- amorphous indium gallium zinc oxide with an atomic ratio of In:Ga:Zn = 5:1:3, Zn atom (bonded to 5 O; to 4 O without the defect; 2.12 Å from the defect) at an O vacancy (charge +2; the missing O was bonded to 3 In and 1 Zn; nearest metals Zn at 2.1 Å, In at 2.5 Å, In at 2.8 Å, In at 2.9 Å and Zn at 3.2 Å): HSE06 on r²SCAN geometries (remark: such values missed their lab check; a learned potential made the glass; includes a lasting rearrangement of the glass; the sign means little, as η is near 1) C_Q(⁶⁷Zn) -15.2 MHz
- amorphous indium gallium zinc oxide with an atomic ratio of In:Ga:Zn = 1:2:1, Zn atom (bonded to 5 O at 1.90 to 2.49 Å), defect-free, quenched sample 1: r²SCAN (remark: such values missed their lab check; a learned potential made the glass) C_Q(⁶⁷Zn) -28.0 MHz, asymmetry ηQ of the quadrupole coupling tensor 0.74
- amorphous GaZnO_x (Ga/Zn = 1/2), Zn atom (bonded to 4 O at 1.90 to 2.03 Å), defect-free, quenched sample 2: LAK on r²SCAN geometries (remark: such values missed their lab check; a learned potential made the glass) C_Q(⁶⁷Zn) 20.4 MHz
- amorphous InGaZnO4 of low density (5.24 g/cm³), Zn atom (bonded to 5 O; to 4 O without the defect; 3.79 Å from the defect) at an O vacancy (charge +2; the missing O was bonded to 1 In, 2 Ga and 1 Zn; nearest metals Ga at 1.9 Å, Ga at 2.0 Å, Zn at 2.1 Å, In at 2.5 Å and Zn at 3.7 Å): HSE06 on r²SCAN geometries (remark: such values missed their lab check; a learned potential made the glass; includes a lasting rearrangement of the glass) C_Q(⁶⁷Zn) -28.7 MHz
- amorphous InZnO_x (In/Zn = 1/5), Zn atom (with a share of the trapped electrons; neighbours O at 1.97, 1.98 and 2.00 Å; nearest metal In at 2.80 Å; 4.17 Å from the defect) at interstitial H (charge -1; as a hydroxyl; nearest metals Zn at 2.4 Å, Zn at 2.4 Å, Zn at 2.6 Å, Zn at 2.8 Å and Zn at 2.9 Å): HSE06 on r²SCAN geometries (remark: such values missed their lab check; a learned potential made the glass; it may ionize in a larger cell; metals trap two of the electrons, and in HSE06 such forms are almost never as stable as charge +1; includes a lasting rearrangement of the glass) C_Q(⁶⁷Zn) 16.3 MHz, asymmetry ηQ of the quadrupole coupling tensor 0.65
- amorphous indium gallium zinc oxide with an atomic ratio of In:Ga:Zn = 1:1:4, Zn atom (bonded to 4 O at 1.97 to 2.00 Å), defect-free, quenched sample 4: LAK on r²SCAN geometries (remark: such values missed their lab check; a learned potential made the glass) C_Q(⁶⁷Zn) 23.0 MHz
- amorphous GaZnO_x (Ga/Zn = 2/1), Zn atom (bonded to 5 O; 3.61 Å from the defect) at interstitial H (charge +1; as a hydroxyl; nearest metals Ga at 2.2 Å, Ga at 2.3 Å, Ga at 2.6 Å, Ga at 2.8 Å and Ga at 3.4 Å): HSE06 on r²SCAN geometries (remark: such values missed their lab check; a learned potential made the glass) C_Q(⁶⁷Zn) 24.0 MHz
- amorphous InZnO_x (In/Zn = 1/2), Zn atom (bonded to 5 O; to 4 O without the defect; 3.27 Å from the defect) at interstitial H (charge -1; as H on metal; nearest metals Zn at 1.6 Å, In at 2.3 Å, In at 2.5 Å, Zn at 2.8 Å and In at 3.1 Å): r²SCAN (remark: such values missed their lab check; a learned potential made the glass; the structure isn't a minimum in HSE06; usually not the lowest form at this charge; includes a lasting rearrangement of the glass) C_Q(⁶⁷Zn) 11.5 MHz, asymmetry ηQ of the quadrupole coupling tensor 0.79